Calculated properties

Q: What does PBEsol give for the band of the O-H stretch of OH bonded to Hf (the 3rd highest in wavenumber of 3 such; one mode per cell) at the reacting site before the step Hf-O-H* + ZrCl4 → Hf-O-ZrCl3* + HCl (earlier: HfCl4 binds at O-H and loses Cl as HCl, then H2O replaces the grafted group's Cl with OH, releasing HCl (three times)) on α-cristobalite SiO2(101) with 4.9 single silanols per nm² (1.6 nm² cell) (remark: not checked against measurements)?
A: The integrated IR absorption intensity per cell, polarised along the surface normal is 23 km/mol.

Q: What does PBEsol give for the band of the rock of SiH2 bonded to C and Ge (mixed with the rock of CH3 bonded to Si; one mode per cell) at the reacting site after the step SiH3CH3(g) → SiH2CH3* + H* (at the two atoms of one dimer (bare Si and bare Ge)) on clean Si(001)-(2×1) surface (cell covering 2.4 square nanometres) (remark: not checked against measurements; the product may have lower forms; rough, from few k-points)?
A: The IR intensity per cell summed over both in-plane directions is 3.1 km/mol.